Simulation summary

crystal  symmetry  theory  result
orthorhombic Cs<sub>2</sub>Au<sub>2</sub>ZrTe<sub>4</sub>  No. 21  r2SCAN+rVV10  5s-projected electron count per Te site in the occupied bands 1.8; centre of gravity of the occupied Te 5s states with respect to the top of the valence band -10.96 eV; 5p-projected electron count per Te site in the occupied bands 4.7; centre of gravity of the occupied Te 5p states with respect to the top of the valence band -2.27 eV
Y8Ge3Te4S  R-3m  r2SCAN+rVV10  average Y Bader charge 1.72 e; average Ge Bader charge -2.16 e; average Te Bader charge -1.43 e; average S Bader charge -1.61 e
cubic V<sub>6</sub>RhSi  No. 200  DFT-r2SCAN  shear modulus μ 104 GPa; Young modulus 270 GPa; Poisson's coefficient ν 0.29; crystal density 6.93 g cm⁻³; bulk modulus B 218 GPa; A^U 0.09
hexagonal Ce<sub>3</sub>Ru<sub>4</sub>Al<sub>12</sub>  No. 194  DFT-r2SCAN  5d-projected electron count per Ce site in the occupied bands 2.6; mean energy of the filled cerium 5d states measured from the Fermi level -2.47 eV; 4f-projected electron count per Ce site in the occupied bands 1.0; mean energy of the filled cerium 4f states measured from the Fermi level -0.64 eV; 4d-projected electron count per Ru site in the occupied bands 7.6; mean energy of the filled ruthenium 4d states measured from the Fermi level -2.38 eV